Calculated properties

* RuAsP (Pmn2₁, no. 31), point defect V_Ru, under the most favorable growth conditions for the defect: r²SCAN with HSE06 band edges (remark: further charges may be stable) formation energy in the 0 charge state with the Fermi level at the valence band maximum 3.02 eV, formation energy in the -1 charge state with the Fermi level at the valence band maximum 3.77 eV, formation energy in the -2 charge state with the Fermi level at the valence band maximum 4.78 eV
* melilite-type Sr₂CoGe₂O₇, (110) facet, top layer GeO, then 2 O, from the bulk band edges: HSE06 E_vac − E_VBM 5.8 eV
* Ag2S2O7 (P-1), (010) surface, ending in O over O, from the bulk band edges: r2SCAN E_vac − E_VBM 7.3 eV
* W₂MoCoB₃ (Cmcm, no. 63), (001) facet, top layer a half-occupied layer of Co, then WB: r2SCAN vertical relaxation of surface cobalt (negative towards the centre of the slab) -0.19 angstrom
* LaMnCoGe₂ (I4̄m2, no. 119), (101) facet, top layer Mn, then Ge and, on the other side, top layer La, then Co: r2SCAN average surface energy 1.45 J m-2, tensile surface stress averaged over both faces and all in-plane directions 0.6 N/m
* Bi₂O(SO₄)₂ (P1̄, no. 2), point defect V_O (q = 0), 2i site at (0.11, 0.89, 0.07), O-rich conditions: r2SCAN formation enthalpy 2.5 eV
* tetragonal Sr₂MgMoO₆, point defect Nb_Mo: r²SCAN with HSE06 band edges (0/-1) charge transition level above the VBM 0.91 eV, (0/-1) charge transition level below the CBM 2.64 eV
* Aurivillius-phase SrBi2Ta2O9 (Cmc21), Bi on Ta's site: r²SCAN with HSE06 band edges emission bandwidth at 300 K for hole capture by a center of charge -2 0.60 eV
* ZnSiAs1.781P0.219 (I-42d), random alloy: r2SCAN mean nearest-neighbour Zn–As distance 2.45 angstrom, mean nearest-neighbour Zn–P distance 2.38 angstrom, mean nearest-neighbour Si–As distance 2.36 angstrom, mean nearest-neighbour Si–P distance 2.28 angstrom
* EuRhGe₃ (I4mm, no. 107), (001) facet, top layer Eu, then Ge and, on the other side, top layer Rh, then 2 Ge: r2SCAN average surface energy 1.30 J m-2, tensile surface stress averaged over both faces and all in-plane directions 0.9 N/m
* HgCd2SeS2 (Cmc21), Se vacancy: DD-RSH-CAM (remark: further charges may be stable) (+2/0) charge transition level above the VBM 1.26 eV, (+2/0) charge transition level below the CBM 0.54 eV
* ZrTeSeS (P2₁/m, no. 11): r²SCAN+rVV10 volume per atom 25 Å^3/atom